compound & space group & case & functional & remark & result \\
\hline
CoPt2Cu & P4/mmm & (110) surface, 3.8 Å film & LDA & - & work function 5.36 eV \\
VW7Mo4Pd4 & I4mm & - & r2SCAN & - & volume 15.4 Å³/atom \\
RbPS$_{3}$ & Immm & - & PBEsol & - & volume 27.1 Å³/atom \\
LaFe & R-3m & substitutional calcium on the lanthanum site (Ca$_\text{La}$), substitution level 1/14 & HISS & - & density of states within about 0.4 eV of the Fermi level 0.630 states/eV per atom; spin polarisation near the Fermi level -6.37 %; net spin moment of the cell 29.54 μB; largest spin moment on one atom 2.870 μB \\
WTiO$_{4}$ & Pmc2$_{1}$ & substitutional fluorine on the oxygen site (F$_\text{O}$) (next to 2 W), substitution level 1/16 & HSE06 & - & substitution energy 0.48 eV \\
RhNiAl$_{2}$ & P4/mmm & - & LDA & doubtful: the average over energy may be far from the value at the Fermi level itself, and can even change the other way & density of states within about 0.4 eV of the Fermi level 0.485 states/eV per atom \\
HfZrSn & P4/nmm & - & LDA & - & density of states within about 0.2 eV of the Fermi level 0.757 states/eV per atom \\
YPSe$_{4}$ & - & 2D form & HISS+SOC & - & electron affinity 4.23 eV \\